We ran HSE06 hybrid DFT on ordered Zn0.75Cd0.25O2 [R-3] and found that its average volume per atom is 10.4 Å^3/atom.
When Hf4AuS8 [F-43m] is calculated with PET-OMat-S (machine-learned potential), the average volume per atom is 22.5 Å^3/atom.
When AuSn4Sb2 [C2/m] is calculated with r2SCAN meta-GGA, the average volume per atom is 29.3 Å^3/atom.
When VRh4Pt4 [I4/mmm] is calculated with PET-MAD-S 1.6 (machine-learned potential), the average volume per atom is 14.3 Å^3/atom.
When Nb5Mo4Al [P4/mmm] is calculated with GGA-PBEsol, the average volume per atom is 16.4 Å^3/atom.
We ran r2SCAN+rVV10 on In2ZrSe3 [P21/m] and found that its average volume per atom is 27.1 Å^3/atom.
We ran PET-OMat-S (machine-learned potential) on CaLi4As2 [C2/m] and found that its average volume per atom is 18.1 Å^3/atom.
When Y2BiSbO6 [R3] is calculated with MACE-MPA-0+D3(BJ) (machine-learned potential), the average volume per atom is 16.4 Å^3/atom.